DFT results

crystal  system  functional  Cu–P distance in the transition state, breaking bond [Å]  absolute value of the transition-state imaginary frequency, frozen slab [cm⁻¹]  net adsorbate charge at the transition state from Bader analysis [e]  zero-point energy contribution to the forward activation barrier [eV]
reaction Cu(P(CH3)3)(acac)* → Cu(acac)* + P(CH3)3* on Al/Cu-terminated η2-CuAl(001) (axes b < c < a)  acac: acetylacetonate  rev-vdW-DF2  3.60  63  -1.44  -0.03